We ran HSE06 on the point defect V_{Ga}^{0} (site 2 of 3) in Ga6InP7 [No. 1] (supercell size: 28 atoms) (remark: doubtful: the moment doesn't fit the electron count, so bands are partly filled on this k-mesh) and found that its calculated largest energy gap near the Fermi level is 1.246 eV, its calculated occupied-unoccupied gap is 0.000 eV, its cell spin magnetic moment is 1.75 Bohr magnetons and its largest on-site spin moment is 0.430 Bohr magnetons.

We ran PBEsol+DMFT on the point defect V_{Cr}^{0} in Al6CrHf [No. 123] (supercell size: 32 atoms) and found that its largest local d moment surviving at long times in the paramagnet is 2.144 Bohr magnetons and its max. d-shell μ_inst is 2.743 Bohr magnetons.

We ran PET-OMat-S (machine-learned potential) on the point defect Ru_{Cd} in chalcopyrite cadmium germanium arsenide (1 out of 10) and found that its energy of substitution is 1.29 eV.

When NiSr8Ba6(11-20) surface [No. 148] (11.3 Å thick film) is calculated with r2SCAN, the calculated band gap is 0.00 eV.